DFT results

GaSe, two-dimensional (2D) nanosheet by rSCAN => calculated band gap 2.42 eV
In₄BAs₂Sb₃ (R3m) by HSEsol => calculated band gap 0.00 eV
BeIn₂P₂S (P6̄m2) by LDA (remark: doubtful: the gap is so narrow that the bands may be crossed or inverted) => calculated band gap 0.10 eV
PbSiC2 (P63mc) by LDA => calculated band gap 0.83 eV
Ta₃Nb₃C₄N₂ (Pm), +4.5% uniaxial strain along [001] by PBEsol => calculated band gap 0.00 eV
Hf₂NbCr₂C₅ (R3m), spins ferromagnetic by PBE => calculated band gap 0.00 eV
InGa₂Al₃Sb₆ (Pm) by r²SCAN => calculated band gap 0.87 eV
SnGe₃S₂Se₂ (Pm), +2.4% uniaxial strain along [010] by rev-vdW-DF2 => calculated band gap 0.81 eV